DFT results

Q: What does r2SCAN meta-GGA give for La2CuInS5 in Pnma?
A: The shortest Cu–S distance is 2.26 Å, the shortest In–S distance is 2.58 Å and the shortest La–S distance is 2.92 Å.

Q: What does r2SCAN+rVV10 give for KTl2BiCl6 in R3?
A: The shortest Bi–Cl distance is 2.70 Å, the shortest K–Cl distance is 2.99 Å and the shortest Tl–Cl distance is 3.17 Å.

Task: estimate the r2SCAN meta-GGA result for Ba5Ca3 in P4/mmm.
Answer: shortest Ba–Ca distance 4.15 Å

Q: What does r2SCAN meta-GGA give for Sr2Pt2Ag in C2/c?
A: The shortest Pt–Pt distance is 2.67 Å, the shortest Pt–Ag distance is 2.76 Å and the shortest Sr–Pt distance is 3.10 Å.